DFT results

| compound | symmetry | theory | result |
|---|---|---|---|
| Zr₂Hf₅N₂ | C2/m, No. 12 | r2SCAN meta-GGA | number of interstitial electrons per formula unit 0.11 |
| LiRb₂CsBr₄ | Cmcm, No. 63 | HSE06 hybrid DFT | calculated E_g^dir 5.40 eV; calculated fundamental gap including spin–orbit effects 5.26 eV; calculated smallest direct gap including spin–orbit coupling (SOC) 5.26 eV |
| C₂₂H₂₄Cd₂N₁₀O₁₂S₂ | P1̄, No. 2 | r2SCAN+rVV10 | average Bader volume of Cd 14.5 Å3; average Bader volume of C 10.1 Å3; average Bader volume of O 15.0 Å3; average Bader volume of N 12.2 Å3; average Bader volume of H 5.9 Å3; average Bader volume of S 21.2 Å3 |
| AlAu₂Ba | P6₃/mmc, No. 194 | r2SCAN meta-GGA | formation energy from the elements -0.68 eV per atom |
| InZnAu₆ | P4/mmm, No. 123 | r2SCAN meta-GGA | Re ε_r at 633 nm wavelength -11; imaginary dielectric function ε_2(633 nm) 10 |
| C₃₄H₃₅N₃O₂ | P1, No. 1 | r2SCAN+rVV10 | per-atom electron population of the occupied C(2p) states 2.8; mean energy of the filled carbon 2p states measured from the valence band edge -4.86 eV; per-atom electron population of the occupied H(1s) states 0.7; mean energy of the filled hydrogen 1s states measured from the valence band edge -5.53 eV; per-atom electron population of the occupied O(2p) states 4.6; mean energy of the filled oxygen 2p states measured from the valence band edge -3.50 eV |
| Zn₅Co₂La | Immm, No. 71 | r2SCAN meta-GGA | unscreened plasma energy of the conduction electrons 3.71 eV; unscreened plasma energy (minimum over polarisation directions) 2.93 eV; lowest plasmon energy 12.97 eV; localised surface plasmon Q factor (−ε_1/ε_2) for 633 nm light 0.44; solar absorptance at zero transmittance 34 %; visible transmittance T_vis at a film thickness of 10 nm 22 % |
| K2NaBO3 | C2 | HSE06 hybrid DFT | calculated E_g^dir 4.74 eV; calculated fundamental gap including spin–orbit effects 4.60 eV |
| AlFeCo₂ | P4/mmm, No. 123 | r2SCAN meta-GGA | interband contribution to ε_2 at 0.5 eV 34; interband contribution to ε_2 at 0.75 eV 28; interband contribution to ε_2 at 1 eV 22; interband contribution to ε_2 at 1.25 eV 21; interband contribution to ε_2 at 1.5 eV 21; interband contribution to ε_2 at 2 eV 27 |
| Ca2AgSn2 | P4/mbm | r2SCAN meta-GGA | interband contribution to ε_2 at 3 eV 8.5; interband contribution to ε_2 at 5 eV 5.4 |
| Ag₂TlKCl₆ | R3, No. 146 | r2SCAN+rVV10 | effective mass of electrons 0.74 m_e |
| W₁₃Nb₃ | Amm2, No. 38 | r2SCAN meta-GGA | volume-normalized absorption cross section of a small nanosphere in water (400–700 nm) 11 μm²/μm³; volume-normalized absorption cross section of a small nanosphere in water (700–1350 nm) 4.4 μm²/μm³ |
| RuFe₂Br₈ | C2/m, No. 12 | r2SCAN+U+rVV10 | average Bader volume of Fe 12.4 Å3; average Bader volume of Ru 15.2 Å3; average Bader volume of Br 34.2 Å3 |
| MnLaGe₃ | P6₃/mmc, No. 194 | r2SCAN meta-GGA | reflectivity at 450 nm 55 %; reflectivity at 550 nm 53 %; reflectivity at 633 nm 55 %; reflectivity at 650 nm 55 % |
| LiYCl4 | I41/a | r2SCAN meta-GGA | d_NN(Li–Cl) 2.37 Å; d_NN(Y–Cl) 2.73 Å |
| BiLa₇ | Fm3̄m, No. 225 | r2SCAN meta-GGA | V_zz(Bi) 0.00 ×10²¹ V/m² |
| Sc₄MgS₅ | I4/m, No. 87 | r2SCAN meta-GGA | absolute value of the nuclear quadrupole coupling constant of scandium 0.893 MHz; highest Sc NQR frequency 0.183 MHz |
| Sc2Mg3Pt4 | C2/m | r2SCAN meta-GGA | Re ε_r at 633 nm wavelength -11; imaginary dielectric function ε_2(633 nm) 15 |
| Sn₃Ti₂Sc₄C₃ | C2/c, No. 15 | r2SCAN meta-GGA | ρλ along the worst axis 85.0 ×10⁻¹⁶ Ω m² |
| La4Bi2PTe | P2/m | r2SCAN+rVV10 | unscreened plasma energy of the conduction electrons 2.97 eV; unscreened plasma energy (minimum over polarisation directions) 2.89 eV; lowest plasmon energy 0.82 eV; above-plasmon transparency window width 0.01 eV; solar absorptance at zero transmittance 65 %; visible transmittance T_vis at a film thickness of 10 nm 42 % |
| HfZr6Bi2 | P-62m | r2SCAN meta-GGA | plasma frequency 1.42 eV; rms Fermi velocity ⟨v_F²⟩^(1/2) 1.94 ×10⁵ m/s; product of resistivity and mean free path 53.7 ×10⁻¹⁶ Ω m²; minimum plasma energy ħω_p 1.32 eV; maximum plasma energy ħω_p 1.59 eV; resistivity × MFP along the best axis 43.4 ×10⁻¹⁶ Ω m² |
| MoSi2-type Ti2Zn | I4/mmm | r2SCAN meta-GGA | interband contribution to ε_2 at 0.5 eV 12; interband contribution to ε_2 at 0.75 eV 14; interband contribution to ε_2 at 1 eV 29; interband contribution to ε_2 at 1.25 eV 29; interband contribution to ε_2 at 1.5 eV 30; interband contribution to ε_2 at 2 eV 32 |
| Ga₄Ir₂La₃ | C2/m, No. 12 | r2SCAN meta-GGA | interband contribution to ε_2 at 0.5 eV 57; interband contribution to ε_2 at 0.75 eV 44; interband contribution to ε_2 at 1 eV 37; interband contribution to ε_2 at 1.25 eV 26; interband contribution to ε_2 at 1.5 eV 24; interband contribution to ε_2 at 2 eV 17 |
| NpO2 | Fm-3m | r2SCAN+U | net magnetization 0.87 T |